Computed values

- Sc substituting for Al at the asymmetric 35.4° grain boundary (1 -4 1)/(-11 -4 5) (Σ27) in L12 Al3Sc, 3.76 antisite defects per nm², lowest-energy structure found: r2SCAN + Landauer transport (remark: this method missed its lab check on pure metals' clean boundaries; includes any change in the boundary's own structure) impurity-induced excess boundary resistance (resistance × area) 0.31 fΩ m²
- Al at the Σ = 9 (221)[1-10] symmetric tilt grain boundary in fcc Cu, substitutional at Cu site, 5.21 solute atoms/nm²: r2SCAN + Landauer transport (remark: this method missed its lab check on pure metals' clean boundaries; the solute hardly binds there; the solute's site lies off the boundary plane; may not be converged) impurity-induced excess boundary resistance (resistance × area) 0.065 fΩ m², area-specific resistance 0.315 fΩ m², mean electron reflectance 26.4 %, ballistic Landauer conductance per unit area 0.8386 ×10¹⁵ S/m²